| Formula | System | Functional | Result |
|---|---|---|---|
| gaseous BiMe2(OSiMe3) | - | PBE0-D3(BJ) | Bi-C distance (centre to ligand) 2.234 Å; Bi-O distance (centre to ligand) 2.076 Å; intrinsic atomic orbital charge on the central Bi 1.00 e; Bader charge on the central Bi 1.25 e |
| gaseous BiPh⁺ | doublet, cation of: phenylbismuth | ωB97X-D3(BJ) | Bi-C distance (center to ligand) 2.120 Å |